First-principles data

r2SCAN meta-GGA gives K5AgO2Te (P4/mmm) a bulk modulus of 25 GPa. DFT (PBEsol) predicts that CrV2Te4 (C2/m) has a formation energy of -0.26 eV per atom. rev-vdW-DF2 predicts that HBr3 (P2_1/m) has a formation energy of -0.29 eV per atom. r2SCAN meta-GGA predicts that rock-salt cadmium monosulfide (Fm-3m) (-4.5% biaxial strain in the (110) plane, other dimensions held) has an energy relative to the unstrained cell of 58.26 meV/atom and a mean in-plane stress, positive in tension of -10.93 GPa. PET-OMat-S (machine-learned potential) gives Ba2Pt4In3Ga (P-4m2) a volume of 24.6 Å³ per atom. r2SCAN meta-GGA gives TaPb2 (P6222) a density of 14.31 g/cm³, a mean distance to the nearest neighbour of 2.994 Å, a lattice constant a of 5.614 Å, a lattice constant c of 7.593 Å and a mean distance from the Pb site to its 10 nearest neighbours of 3.150 Å. r2SCAN meta-GGA predicts that Ti3Fe4Ga (P4/mmm) has a lattice constant a of 2.930 Å, a lattice constant c of 11.55 Å, a density of 7.311 g/cm³ and a mean distance to the nearest neighbour of 2.511 Å. r²SCAN+rVV10 gives TaPt2S3Se3 (P3m1) (remark: doubtful: it includes the strain energy of another functional's geometry) a formation energy of -0.65 eV per atom. vdW-DF2 gives Sn4NO (I4_1md) a volume of 27.3 Å³ per atom. HSE06+D3(BJ) predicts that C12H10Cl2ZnN2O4 (P-1) has an electron effective mass of 2.33 electron masses. SCAN predicts that CsBiH (C2/m) (remark: doubtful: it includes the strain energy of another functional's geometry) has a formation energy of -0.20 eV per atom. PBEsol+SOC gives Ba3FeSn2O9 (P-3m1) (at 5 GPa) a density of states within about 0.4 eV of the Fermi level of 0.173 states/eV per atom and a largest orbital moment on one atom, in size of 0.012 μB.